First-principles data

When tetragonal NiRu4Ir5 [P4/mmm, #123] is calculated with r2SCAN, the Ni 3d orbital occupancy per atom is 8.7, the occupied Ni 3d band centre relative to E_F is -2.01 eV, the Ru 4d orbital occupancy per atom is 7.2, the occupied Ru 4d band centre relative to E_F is -3.34 eV, the Ir 5d orbital occupancy per atom is 7.8 and the occupied Ir 5d band centre relative to E_F is -3.83 eV.
We ran r2SCAN on hexagonal Zr3NiRhIrAl3 [P-6, #174] and found that its optical reflectivity R at 450 nm is 53 %, its optical reflectivity R at 550 nm is 60 %, its optical reflectivity R at 633 nm is 54 % and its optical reflectivity R at 650 nm is 55 %.